Computed values

Compound  Symmetry  Case  Method  Remark  Result
Sc3GeTe2  C2/c, #15  silicon dopant on a germanium site, 1 in 6  DFT-HSE06  -  density of electronic states g(E) within roughly 0.4 eV on either side of the Fermi level 0.316 states/eV per atom
Ir5In3  Cmmm  Zn substituting for In (next to 2 In and 10 Ir), 8.33% Zn  OFR2  -  density of electronic states g(E) within roughly 0.4 eV on either side of the Fermi level 0.913 states/eV per atom
ordered Sc0.5Ga0.125Al0.375N  Cm, #8  yttrium dopant on a scandium site (site 4 of 4), 1 in 8  AM05  doubtful: it includes the strain energy of another functional's geometry  ΔE_sub 0.75 eV
LaPdGe2Si  I4mm, #107  (100)-oriented surface, 4.4 Å film  HSE12s  doubtful: it includes the strain energy of another functional's geometry  γ_surf 0.92 J/m2
AuAg  P-3m1, #164  (10-10)-oriented surface, 9.9 Å film  LDA (VWN)  -  theoretical band gap Eg 0.00 eV
K2LaO6I  Fm-3m, #225  nitrogen dopant on an oxygen site, 16.7% N  DFT-HSE06  -  theoretical largest energy gap near the Fermi level 2.005 eV; theoretical ε(lowest unoccupied) − ε(highest occupied) 0.000 eV; net spin magnetisation per cell 1 μ_B; maximum spin magnetic moment on a single atom 0.731 μ_B
Hf4AuSnN2  P-6m2, #187  (11-20)-oriented surface, 4.8 Å film  optPBE-vdW  doubtful: it includes the strain energy of another functional's geometry  γ_surf 1.70 J/m2
ordered ZrS1.5Se0.5  Pmn21, #31  -  HSE06+D3  -  volume per atom 24.3 Å³/atom
BiSbSe3  Pmn21, #31  neutral oxygen interstitial defect, 40-atom cell, from the pure elements  HSE06+D3(BJ)  doubtful: it includes the strain energy of another functional's geometry  ΔEf -0.57 eV
Ba2NiO4  I4/mmm, #139  -  DFT-PBEsol  -  density of electronic states g(E) within roughly 0.2 eV on either side of the Fermi level 1.057 states/eV per atom
WNi4  I4/m, #87  (101)-oriented surface, 11.9 Å film  DFT-HSE06  doubtful: it includes the strain energy of another functional's geometry  γ_surf 2.94 J/m2
TaNi3  -  thin film exposing the (0001) face, about 13 Å thick  DFT-HSE06  -  work function φ 5.03 eV
Pt3Au2Cu4  C2/m  -  EAM (force field)  -  polycrystalline shear modulus in the Voigt-Reuss-Hill approximation 50.48 GPa; Hill-averaged Young's modulus 138.8 GPa; νH 0.375; aggregate compressional wave velocity VP 3.885 km s⁻¹; transverse wave speed cT in a polycrystalline solid 1.736 km s⁻¹; Debye temperature (elastic) 244.4 K
IrPt3  Pm-3m, #221  nickel dopant on an iridium site, 1 in 8  DFT-r2SCAN  -  unit-cell edge length a 3.907 Å; mean distance between the dopant and its 12 nearest neighbours 2.749 Å; relative variation of the volume per atom -0.618 %
NiSi2  Fm-3m, #225  bismuth dopant on a nickel site, 1 in 16  DFT-r2SCAN  -  unit-cell edge length a 5.480 Å; mean distance between the dopant and its 8 nearest neighbours 2.733 Å; relative variation of the volume per atom 5.716 %
orthorhombic SrZrO3  Pnma, #62  carbon dopant on an oxygen site (site 1 of 2), 1 in 24  DFT-HSE06  doubtful: two programs disagree under PBEsol  maximum spin magnetic moment on a single atom 1.168 μ_B
Ca2Cu3InGa4  P-4m2, #115  -  DFT-r2SCAN  -  unit-cell edge length a 4.181 Å; unit-cell parameter c 10.66 Å
BiSb3S2Se4  Pm, #6  -  r2SCAN+D3(BJ)  -  conduction-band effective mass 0.20 mₑ
TaCo2Al5  I4/mmm, #139  neutral missing cobalt atom, 40-atom cell  MS-B86bl  -  density of electronic states g(E) within roughly 0.4 eV on either side of the Fermi level 0.292 states/eV per atom
CaLaAsSe  R3m  (11-20) surface, 12.8 Å film  optB88-vdW  -  ionization energy 3.88 eV
LiTi3O6  R3, #146  -  mBEEF  -  density of electronic states g(E) within roughly 0.4 eV on either side of the Fermi level 0.361 states/eV per atom; spin polarization ratio near the Fermi energy 48.67 %; maximum spin magnetic moment on a single atom 0.417 μ_B
ordered Hf0.75Zr0.25S1.75Se0.25  Pm, #6  -  HSE06+D3(BJ)  -  theoretical largest energy gap near the Fermi level 1.585 eV; theoretical ε(lowest unoccupied) − ε(highest occupied) 1.585 eV
ordered Mg0.4Cd0.6S  Imm2, #44  (100)-oriented surface, 8.1 Å film  DFT-PBEsol  -  ionization energy 6.23 eV
SrCaNb2O6  I-42m  Mg substituting for Ca, 1 in 4  r2SCAN+SOC  -  ΔE_sub 2.38 eV